Calculations on Lu on Hf's site in HfO2 (Pca21) (net spin 2 μB at charge +1 and 1 μB at charge 0) with HSE06 + one-dimensional multiphonon theory (remark: the same atoms are lower as another defect; the carrier changes its orbital on the way; from an extrapolated curve; near or past the s-wave limit, so it only shows fast capture; such values missed their lab check badly, and real capture can be far faster) yield a direct multiphonon capture cross-section at 300 K (hole capture at charge 0) of 1.7e-15 cm², a direct multiphonon capture cross-section at 150 K (hole capture at charge 0) of 9.2e-16 cm², a direct multiphonon capture cross-section at 450 K (hole capture at charge 0) of 2.4e-15 cm², a direct multiphonon capture coefficient at 300 K (hole capture at charge 0) of 1.1e-08 cm³/s and an activation energy of the capture cross-section near 300 K (hole capture at charge 0) of 0.02 eV.